Simulation summary

Task: estimate the r²SCAN result for tetragonal Y2Pt3ZnSi4 [P-4m2].
Answer: average Bader charge of Y 1.79 e, average Bader charge of Pt -2.15 e, average Bader charge of Zn 0.15 e and average Bader charge of Si 0.68 e

Task: estimate the r2SCAN+rVV10 result for rhombohedral Na3Bi3PaSe8 [R-3m].
Answer: average Bader charge of Na 0.86 e, average Bader charge of Bi 1.20 e, average Bader charge of Pa 2.08 e and average Bader charge of Se -1.03 e

Q: What does r²SCAN give for HfNbZn [Amm2]?
A: The average Bader charge of Hf is 0.96 e, the average Bader charge of Nb is -0.05 e and the average Bader charge of Zn is -0.91 e.

Q: What does r²SCAN give for triclinic AgAu2Al2 [P-1]?
A: The average Bader charge of Ag is -0.32 e, the average Bader charge of Au is -1.52 e and the average Bader charge of Al is 1.69 e.

Q: What does r²SCAN give for orthorhombic MnPdSi [Pnma]?
A: The average Bader charge of Mn is 0.79 e, the average Bader charge of Pd is -0.91 e and the average Bader charge of Si is 0.13 e.

Task: estimate the r²SCAN result for tetragonal Nb5Ga3 [I4/mcm].
Answer: average Bader charge of Nb 0.59 e and average Bader charge of Ga -0.99 e

Task: estimate the r2SCAN+rVV10 result for tetragonal BiInSn2Te4 [I-4m2].
Answer: average Bader charge of Bi 0.59 e, average Bader charge of In 0.61 e, average Bader charge of Sn 0.67 e and average Bader charge of Te -0.63 e

Task: estimate the r²SCAN result for monoclinic V5C2 [C2/c].
Answer: average Bader charge of V 0.76 e and average Bader charge of C -1.90 e

Task: estimate the r2SCAN+rVV10 result for tetragonal KAlPo2 [I4/mcm].
Answer: average Bader charge of K 0.78 e, average Bader charge of Al 1.77 e and average Bader charge of Po -1.27 e

Task: estimate the r²SCAN result for tetragonal Nb2VRu5B2 [P4/mbm].
Answer: average Bader charge of Nb 1.36 e, average Bader charge of V 1.14 e, average Bader charge of Ru -0.65 e and average Bader charge of B -0.29 e

Task: estimate the r²SCAN result for rhombohedral La3Ni8Ga [R3m].
Answer: average Bader charge of La 1.19 e, average Bader charge of Ni -0.45 e and average Bader charge of Ga 0.01 e

Task: estimate the r²SCAN result for tetragonal Mn2FePd5 [I4/mmm].
Answer: average Bader charge of Mn 0.89 e, average Bader charge of Fe 0.58 e and average Bader charge of Pd -0.47 e

Q: What does r²SCAN give for FeIr5In4 [P4/mmm]?
A: The average Bader charge of Fe is 0.89 e, the average Bader charge of Ir is -0.88 e and the average Bader charge of In is 0.88 e.

Q: What does r²SCAN give for tetragonal Y2PdGa2 [P4/mbm]?
A: The average Bader charge of Y is 1.57 e, the average Bader charge of Pd is -1.14 e and the average Bader charge of Ga is -1.01 e.

Task: estimate the r2SCAN+rVV10 result for monoclinic Cs3SbS4·H2O [P21/c].
Answer: average Bader charge of Cs 0.83 e, average Bader charge of Sb 1.65 e, average Bader charge of O -1.27 e, average Bader charge of H 0.58 e and average Bader charge of S -1.01 e

Q: What does r2SCAN+U give for triclinic V5W3O20 [P-1]?
A: The average Bader charge of V is 2.25 e, the average Bader charge of W is 3.18 e and the average Bader charge of O is -1.04 e.

Task: estimate the r2SCAN+rVV10 result for rhombohedral La8Te4SeS3 [R-3m].
Answer: average Bader charge of La 1.50 e, average Bader charge of Te -1.37 e, average Bader charge of Se -1.57 e and average Bader charge of S -1.65 e

Task: estimate the r²SCAN result for monoclinic Nb3V5Ir4B8 [Pm].
Answer: average Bader charge of Nb 1.38 e, average Bader charge of V 1.22 e, average Bader charge of Ir -1.09 e and average Bader charge of B -0.74 e

Q: What does r²SCAN give for rhombohedral ZnAlAsSe [R3m]?
A: The average Bader charge of Zn is 0.76 e, the average Bader charge of Al is 2.12 e, the average Bader charge of As is -1.80 e and the average Bader charge of Se is -1.08 e.

Q: What does r2SCAN+rVV10 give for Tl2Ag2TiSe4 [C222]?
A: The average Bader charge of Tl is 0.61 e, the average Bader charge of Ag is 0.22 e, the average Bader charge of Ti is 1.61 e and the average Bader charge of Se is -0.82 e.

Task: estimate the r2SCAN+rVV10 result for orthorhombic Cs2LiMnS4 [Fddd].
Answer: average Bader charge of Cs 0.83 e, average Bader charge of Li 0.87 e, average Bader charge of Mn 1.18 e and average Bader charge of S -0.93 e

Q: What does r2SCAN+rVV10 give for orthorhombic EuInCl3 [Cmcm]?
A: The average Bader charge of Eu is 1.59 e, the average Bader charge of In is 0.80 e and the average Bader charge of Cl is -0.79 e.

Task: estimate the r²SCAN result for rhombohedral Sc2MgAu4Zn [R-3m].
Answer: average Bader charge of Sc 1.67 e, average Bader charge of Mg 1.60 e, average Bader charge of Au -1.33 e and average Bader charge of Zn 0.36 e

Task: estimate the r²SCAN result for monoclinic SrRh2As2 [P21/c].
Answer: average Bader charge of Sr 1.45 e, average Bader charge of Rh -0.38 e and average Bader charge of As -0.35 e